{"compound": "CoNi", "space_group": "Pm3̄m", "method": "WC", "DOS within ~0.2 eV of EF [states/eV per atom]": 1.778, "mean magnitude of the group velocity on the Fermi surface [10⁵ m/s]": 2.233, "spin polarization near the Fermi level [%]": -79.08, "largest local magnetic moment (spin contribution) [Bohr magnetons]": 1.696, "experiment": "CoNi (Fm-3m): ordered moment 1.8 μB (for Co, neutron diffraction)"}